Calculated properties

compound; space group; case; functional; remark; E_surf [J/m^2]
V3Ga2; P4/mbm; (100) surface, 13.0 Å film; HISS; doubtful: it includes the strain energy of another functional's geometry; 2.7
tetragonal CuO(1 0 0); No. 87; 6.8 Å slab; SevenNet-l3i5 (machine-learned potential); -; 0.4
trigonal Ti5Ni7(10-10); No. 164; 4.1 Å slab; DFT (r2SCAN); -; 2.3
SrBe2PAs; I4mm; (100) surface, 3.7 Å film; DFT-LDA; doubtful: it includes the strain energy of another functional's geometry; 0.8